Simulation summary

We ran vdW-DF-cx on the neutral point defect Va_Li (site 2 of 3) in Li5CuO4 (C2/m) (40-atom cell, from the pure elements) (remark: doubtful: it includes the strain energy of another functional's geometry) and found that its defect formation energy is 3.80 eV. We ran r²SCAN on the neutral point defect Va_Be (site 2 of 2) in Be2ZnTe3 (Cc) (36-atom cell, from the pure elements) and found that its defect formation energy is 2.39 eV.